Crystal & Symmetry & Method & ε″ (interband, 0.5 eV) & ε″ (interband, 0.75 eV) & ε″ (interband, 1 eV) & ε″ (interband, 1.25 eV) & ε″ (interband, 1.5 eV) & ε″ (interband, 2 eV) \\
\hline
La$_3$Mg$_4$ & I4/mmm & r2SCAN meta-GGA & 58 & 55 & 43 & 34 & 29 & 20 \\
LaRhGa2 & Cmcm & r2SCAN meta-GGA & 63 & 36 & 27 & 23 & 23 & 21 \\